First-principles data

Crystal & Space group & System & Method & Number of unpaired spins in charge state +1 & Number of unpaired spins in charge state 0 & Number of unpaired spins in charge state -1 & Bi site-projected magnetic moment inside the PAW augmentation sphere, defect charge 0 [μ_B] \\
\hline
cristobalite-like germanium(IV) selenide & I4̄2d, no. 122 & Bi_Ge & r2SCAN+rVV10 & 0.0 & 1 & 0.0 & 0.00 \\